First-principles data

We ran r2SCAN on O at the Σ7 (321)[-111] symmetric tilt grain boundary in bcc Mo (one solute atom per 0.93 nm²) (remark: this method missed its lab check) and found that its impurity segregation energy at the preferred site with respect to an interstitial position in bulk Mo (negative = exothermic) is -2.42 eV.
We ran r2SCAN on nitrogen at the coincidence-lattice interface between the (001) faces of Mo and TiN (Mo-site substitutional solute 1.3 Å off the interface plane, 1 solute per 0.79 nm², 8:9 surface-cell ratio, 45° in-plane rotation, TiN under -0.7% and -0.7% strain) (remark: not checked against measurements; an idealized interface, with no sites tried inside the TiN; the solute relaxes over 1 Å off that site) and found that its E_seg relative to an interstitial site in bulk Mo (negative if bound) is -1.85 eV.